We ran r2SCAN with semicore states on an O atom (bonded to 1 In and 2 Ga at 1.83 to 2.12 Å) in am-InGaZnO4 (defect-free, quenched sample 3) (remark: such values missed their lab check; a learned potential made the glass) and found that its quadrupole coupling C_Q of ¹⁷O is 5.85 MHz.